Relaxed structures from a DFT study of interstitial Fe in HfO2 (P21/c)

They can include metastable forms and reference structures, such as a clean host or a free molecule. Learned potentials proposed many of the starting structures, and made any amorphous part.

A periodic cell (FeHf48O96, charge +3, net moment 3 μB), relaxed in r2SCAN:
145
Lattice="-4.2421 10.3633 -5.2226 4.2421 10.3633 5.2226 11.0983 -5.1817 -5.2226" pbc="T T T"
Hf 7.754 7.556 -8.922
O 6.182 6.438 -7.946
O 6.68 3.916 -7.722
O 6.689 9.105 -7.74
O 8.474 1.716 -7.027
O 8.492 6.899 -7.015
O 3.381 6.957 -7.014
Hf -0.009 7.992 -6.755
Hf 5.115 8.004 -6.751
Hf 5.103 2.805 -6.739
Hf 7.3 0.214 -6.29
Hf 2.258 5.444 -6.315
Hf 7.296 5.393 -6.311
Hf 2.192 10.581 -6.289
Hf 7.317 10.567 -6.336
O 9.038 -0.879 -6.104
O 3.95 4.343 -6.056
O 9.031 4.31 -6.036
O -1.185 9.505 -6.045
O 3.926 9.516 -6.025
O 9.067 9.509 -6.046
O 5.761 11.692 -5.35
O 10.847 -3.844 -5.343
O 5.72 1.334 -5.321
O 10.85 1.339 -5.339
O 0.617 6.509 -5.328
O 5.735 6.524 -5.337
O 10.825 6.488 -5.28
O 0.623 11.711 -5.312
O 10.855 11.696 -5.331
O 6.234 3.84 -5.108
O 1.119 9.025 -5.105
O 6.249 9.03 -5.123
O 8.043 0.848 -4.419
O 8.019 6.021 -4.389
O 2.939 6.054 -4.408
O -2.179 11.216 -4.409
O 8.059 11.196 -4.416
O 2.931 11.243 -4.341
Hf 9.777 -0.218 -4.155
Hf 4.669 10.15 -4.154
Hf 9.711 4.92 -4.129
Hf 4.673 4.971 -4.133
Hf -0.459 10.144 -4.143
Hf 9.756 10.146 -4.132
Hf 9.784 15.335 -4.129
Hf 6.946 12.739 -3.76
Hf 6.854 2.36 -3.693
Hf 11.978 2.372 -3.689
Hf 1.795 7.578 -3.693
Hf 6.866 7.559 -3.705
Hf 11.983 12.737 -3.696
Hf 1.752 12.781 -3.713
Hf 11.71 7.528 -3.55
O 8.649 13.785 -3.454
O 8.616 -1.725 -3.441
O 8.588 3.407 -3.43
O 3.477 3.465 -3.429
O -1.626 8.615 -3.438
O 3.495 8.647 -3.417
O 8.623 8.602 -3.425
O -1.603 13.793 -3.425
O 3.52 13.823 -3.398
O 5.334 11.647 -2.757
O 10.417 1.241 -2.734
O 5.28 1.259 -2.705
O 5.289 6.448 -2.722
O 10.302 6.377 -2.654
O 0.206 6.456 -2.717
O 0.258 11.608 -2.69
O 10.415 11.594 -2.716
O 5.308 16.814 -2.71
O 5.909 14.35 -2.568
O 5.795 -1.241 -2.488
O 0.613 3.938 -2.532
O 5.787 3.926 -2.498
O 10.903 3.913 -2.512
O 0.665 9.09 -2.505
O 5.796 9.133 -2.506
O 10.877 9.08 -2.464
O 0.697 14.293 -2.484
O 7.595 1.726 -1.781
O 12.727 1.739 -1.796
O 2.474 1.753 -1.797
O 2.497 6.93 -1.784
O 7.562 6.942 -1.768
O 12.691 6.904 -1.824
O 7.588 12.126 -1.797
O 2.521 17.22 -1.799
Hf 4.501 13.2 -1.671
O 2.502 12.178 -1.63
Hf -0.881 2.764 -1.508
Hf 4.215 2.808 -1.522
Hf 9.327 2.79 -1.527
Hf -0.924 7.968 -1.529
Hf 4.228 7.991 -1.525
Hf 9.265 7.988 -1.462
Hf -0.904 13.155 -1.521
Hf 1.337 0.21 -1.089
Hf 1.33 5.402 -1.079
Hf 6.427 5.393 -1.092
Hf 11.54 5.361 -1.054
Hf 1.247 10.468 -1.091
Hf 6.455 10.581 -1.09
Hf 1.27 15.802 -1.099
O 3.05 4.33 -0.812
O 8.169 4.33 -0.826
O 13.278 4.331 -0.812
O 3.033 9.534 -0.807
O 8.153 9.531 -0.806
O 3.02 14.563 -0.792
O 4.864 6.519 -0.103
O 9.975 6.524 -0.087
O 4.843 11.734 -0.129
Fe 2.556 12.954 0
O 0.248 3.834 0.091
O 5.364 3.845 0.122
O 10.478 3.84 0.088
O 0.254 9.036 0.106
O 5.356 9.031 0.11
O 10.451 9.035 0.129
O 0.27 14.175 0.13
O 5.386 14.239 0.058
O 0.249 19.39 0.104
O 2.056 6.041 0.823
O 7.175 6.033 0.813
O 12.285 6.034 0.827
O 7.144 11.218 0.825
O 2.093 11.346 0.792
O 2.08 16.375 0.808
Hf 3.776 4.972 1.089
Hf 8.914 5.003 1.055
Hf 3.843 10.107 1.1
Hf 8.895 10.16 1.115
Hf 3.866 15.441 1.092
Hf 6.014 7.538 1.522
Hf 11.126 7.574 1.528
Hf 6.017 12.754 1.522
O 2.611 13.731 1.631
O 7.726 8.625 1.797
O 2.592 8.689 1.8
O 4.421 6.447 2.509
O 4.416 11.615 2.485
O 4.935 9.099 2.715
Hf 3.342 8.007 3.701

A periodic cell (FeHf48O96, charge +2, net moment 4 μB), relaxed in r2SCAN:
145
Lattice="-4.2421 10.3633 -5.2226 4.2421 10.3633 5.2226 11.0983 -5.1817 -5.2226" pbc="T T T"
Hf 7.686 7.646 -8.925
O 6.149 6.456 -7.9
Fe 8.976 5.181 -7.833
O 6.713 3.96 -7.709
O 6.671 9.111 -7.727
O 8.498 1.745 -7.022
O 3.345 6.938 -7
O 8.46 6.898 -6.985
Hf 0.001 7.956 -6.791
Hf 5.073 2.796 -6.75
Hf 5.063 8.014 -6.744
Hf 2.246 10.591 -6.369
Hf 7.308 0.217 -6.315
Hf 2.197 5.388 -6.317
Hf 7.301 10.591 -6.297
Hf 7.086 5.426 -6.156
O 9.022 4.353 -6.096
O -1.15 9.503 -6.055
O 3.957 9.555 -6.064
O 9.039 -0.847 -6.045
O 3.946 4.346 -6.037
O 9.026 9.5 -6.035
O 0.654 11.682 -5.362
O 10.885 -3.833 -5.309
O 10.86 1.319 -5.328
O 5.743 1.352 -5.339
O 0.621 6.505 -5.338
O 10.834 6.518 -5.347
O 5.638 6.569 -5.265
O 5.734 11.716 -5.328
O 10.851 11.696 -5.328
O 1.217 8.977 -5.179
O 6.201 3.864 -5.081
O 6.234 9.041 -5.106
O 8.039 0.865 -4.408
O 2.898 5.99 -4.38
O 8.006 6.043 -4.388
O 2.909 11.199 -4.406
O 8.045 11.228 -4.4
Hf -0.231 10.119 -4.287
O -2.167 11.193 -4.347
Hf 9.752 -0.197 -4.136
Hf 4.609 4.955 -4.074
Hf 9.776 4.989 -4.126
Hf 9.763 10.143 -4.131
Hf 4.658 10.158 -4.127
Hf 9.767 15.338 -4.132
Hf 6.877 2.382 -3.696
Hf 11.996 2.372 -3.692
Hf 1.792 7.532 -3.699
Hf 6.854 7.59 -3.653
Hf 11.989 7.56 -3.701
Hf 1.782 12.749 -3.694
Hf 6.871 12.745 -3.701
Hf 11.969 12.702 -3.714
O 8.609 3.463 -3.459
O -1.605 8.647 -3.459
O 8.604 -1.728 -3.433
O 3.471 3.426 -3.412
O 3.51 8.608 -3.444
O 8.596 8.631 -3.422
O -1.643 13.8 -3.421
O 3.496 13.799 -3.436
O 8.623 13.809 -3.426
O 5.311 1.261 -2.733
O 10.414 1.26 -2.721
O 0.184 6.434 -2.716
O 5.289 6.428 -2.688
O 10.408 6.441 -2.729
O 0.144 11.586 -2.735
O 5.302 11.62 -2.718
O 10.42 11.627 -2.723
O 5.307 16.797 -2.734
O 5.808 -1.246 -2.533
O 0.683 3.922 -2.5
O 5.786 3.921 -2.488
O 10.917 3.94 -2.514
O 0.706 9.09 -2.543
O 5.79 9.112 -2.487
O 10.91 9.114 -2.509
O 0.677 14.282 -2.498
O 5.796 14.29 -2.503
O 2.488 1.719 -1.762
O 12.719 1.74 -1.787
O 7.627 1.757 -1.809
O 2.493 6.911 -1.788
O 7.599 6.93 -1.771
O 12.721 6.922 -1.795
O 2.475 12.1 -1.795
O 7.601 12.11 -1.785
O 2.501 17.278 -1.798
Hf -0.898 2.81 -1.529
Hf 4.221 2.8 -1.525
Hf 9.356 2.824 -1.532
Hf -0.831 7.899 -1.518
Hf 4.224 7.983 -1.509
Hf 9.337 7.995 -1.519
Hf -0.872 13.207 -1.507
Hf 4.226 13.164 -1.521
Hf 1.322 0.193 -1.095
Hf 1.346 5.38 -1.085
Hf 6.439 5.396 -1.076
Hf 11.559 5.402 -1.087
Hf 1.33 10.571 -1.09
Hf 6.435 10.58 -1.076
Hf 1.335 15.766 -1.09
O 3.058 4.317 -0.813
O 8.175 4.33 -0.827
O 13.298 4.338 -0.813
O 3.043 9.5 -0.82
O 8.172 9.523 -0.825
O 3.053 14.681 -0.821
O 4.859 6.511 -0.094
O 9.987 6.52 -0.113
O 4.851 11.692 -0.104
O 5.354 3.83 0.118
O 0.237 3.863 0.107
O 10.489 3.854 0.105
O 0.213 9.015 0.087
O 5.353 9.025 0.115
O 10.481 9.035 0.095
O 0.246 14.213 0.106
O 5.364 14.193 0.107
O 0.263 19.391 0.125
O 2.058 6.029 0.824
O 7.168 6.022 0.827
O 12.297 6.046 0.821
O 2.042 11.208 0.814
O 7.164 11.216 0.829
O 2.071 16.409 0.814
Hf 3.79 4.966 1.093
Hf 8.905 4.966 1.077
Hf 3.78 10.144 1.088
Hf 8.901 10.15 1.078
Hf 3.796 15.318 1.075
Hf 6.002 7.551 1.521
Hf 11.116 7.563 1.511
Hf 5.984 12.722 1.533
O 2.619 8.624 1.797
O 7.74 8.616 1.772
O 2.621 13.806 1.788
O 4.43 6.431 2.511
O 4.422 11.605 2.515
O 4.931 9.105 2.73
Hf 3.35 7.986 3.702

A periodic cell (FeHf48O96, charge +1, net moment 3 μB), relaxed in r2SCAN:
145
Lattice="-4.2421 10.3633 -5.2226 4.2421 10.3633 5.2226 11.0983 -5.1817 -5.2226" pbc="T T T"
Hf 7.754 7.559 -8.929
O 6.197 6.438 -7.919
O 6.661 3.925 -7.719
O 6.687 9.1 -7.707
O 8.481 1.734 -7.016
O 3.373 6.908 -7.013
O 8.562 6.867 -7.042
Hf 5.084 2.799 -6.748
Hf -0.007 7.992 -6.749
Hf 5.097 7.977 -6.733
Hf 7.312 0.216 -6.31
Hf 2.194 5.396 -6.308
Hf 7.274 5.361 -6.3
Hf 2.203 10.571 -6.325
Hf 7.291 10.613 -6.323
O 9.053 9.509 -6.083
O 9.034 -0.862 -6.035
O 3.916 4.31 -6.035
O 9.018 4.317 -6.018
O -1.184 9.508 -6.039
O 3.941 9.502 -6.037
O 10.831 6.524 -5.354
O 0.642 11.694 -5.351
O 10.851 -3.84 -5.32
O 5.738 1.332 -5.339
O 10.845 1.335 -5.33
O 0.624 6.521 -5.335
O 5.693 6.496 -5.289
O 5.736 11.7 -5.33
O 10.85 11.704 -5.327
Fe 8.542 7.772 -5.221
O 6.232 3.842 -5.117
O 1.128 9.026 -5.117
O 6.251 9.022 -5.09
O 8.044 0.851 -4.406
O 2.913 6.023 -4.389
O 8.03 6.036 -4.361
O -2.17 11.231 -4.409
O 2.943 11.205 -4.413
O 8.064 11.229 -4.426
Hf -0.448 10.143 -4.151
Hf 9.77 -0.22 -4.132
Hf 4.634 4.941 -4.13
Hf 9.792 4.932 -4.121
Hf 4.652 10.145 -4.131
Hf 9.809 10.185 -4.144
Hf 9.77 15.33 -4.134
Hf 6.872 2.369 -3.699
Hf 11.993 2.37 -3.704
Hf 1.756 7.554 -3.7
Hf 11.985 7.569 -3.711
Hf 1.81 12.74 -3.742
Hf 6.876 12.736 -3.699
Hf 11.999 12.747 -3.696
Hf 6.703 7.548 -3.565
O -1.596 13.816 -3.457
O 8.614 -1.74 -3.418
O 3.482 3.423 -3.432
O 8.601 3.447 -3.422
O -1.626 8.644 -3.421
O 3.496 8.612 -3.424
O 8.521 8.678 -3.402
O 3.526 13.79 -3.45
O 8.602 13.812 -3.428
O 0.23 11.631 -2.76
O 5.304 1.249 -2.73
O 10.413 1.255 -2.719
O 0.179 6.438 -2.723
O 5.219 6.39 -2.66
O 10.396 6.445 -2.737
O 5.306 11.607 -2.719
O 10.421 11.621 -2.725
O 5.308 16.803 -2.723
O 0.765 14.338 -2.562
O 5.808 -1.257 -2.509
O 0.676 3.924 -2.498
O 5.801 3.913 -2.51
O 10.912 3.927 -2.503
O 0.678 9.12 -2.503
O 5.754 9.097 -2.462
O 10.885 9.108 -2.525
O 5.805 14.289 -2.498
O 2.488 1.733 -1.791
O 7.612 1.73 -1.793
O 12.724 1.735 -1.8
O 2.458 6.937 -1.772
O 7.58 6.911 -1.765
O 12.711 6.922 -1.804
O 2.489 12.115 -1.797
O 7.611 12.083 -1.8
O 2.502 17.304 -1.79
Hf -0.719 13.179 -1.656
Hf -0.897 2.806 -1.524
Hf 4.219 2.799 -1.531
Hf 9.332 2.812 -1.518
Hf -0.892 7.992 -1.523
Hf 4.174 7.988 -1.48
Hf 9.328 7.987 -1.516
Hf 4.229 13.174 -1.522
Hf 1.325 0.218 -1.082
Hf 1.314 5.392 -1.089
Hf 6.428 5.371 -1.062
Hf 11.554 5.403 -1.089
Hf 1.332 10.582 -1.091
Hf 6.432 10.584 -1.07
Hf 1.35 15.787 -1.092
O 3.062 4.342 -0.837
O 8.167 4.326 -0.816
O 13.281 4.331 -0.816
O 3.042 9.523 -0.809
O 8.154 9.497 -0.813
O 3.071 14.705 -0.833
O 4.863 6.525 -0.087
O 9.977 6.519 -0.115
O 4.856 11.701 -0.105
O 0.249 3.845 0.116
O 5.363 3.839 0.088
O 10.479 3.847 0.109
O 0.248 9.027 0.108
O 5.342 9.034 0.13
O 10.474 9.023 0.098
O 0.292 14.231 0.067
O 5.361 14.207 0.114
O 0.247 19.396 0.117
O 2.059 6.038 0.817
O 7.164 6.022 0.838
O 12.291 6.044 0.814
O 2.043 11.225 0.816
O 7.169 11.22 0.818
O 2.068 16.417 0.813
Hf 3.799 4.993 1.063
Hf 8.912 4.972 1.09
Hf 8.901 10.146 1.082
Hf 3.781 10.157 1.104
Hf 3.791 15.331 1.086
Hf 6.007 7.565 1.531
Hf 11.123 7.558 1.525
Hf 5.991 12.735 1.527
O 2.614 8.634 1.794
O 7.738 8.631 1.792
O 2.611 13.82 1.792
O 4.426 6.451 2.511
O 4.418 11.621 2.51
O 4.922 9.115 2.731
Hf 3.354 7.995 3.7
